First-principles data

Formula; Space group; System; Functional; Mean surface energy [J/m²]; Mean tensile surface stress averaged over directions [N/m]
FeAl₆; #63; (001) slab, half a layer of Al termination above 2 Al and, on the other side, half a layer of Al termination above FeAl₂; DFT-r2SCAN; 1.42; 1.9
Ca₆Cu₂Sn₇; #12; (201) slab, Ca termination above Ca and Ca and, on the other side, Sn termination above Ca; DFT-r2SCAN; 0.51; 0.6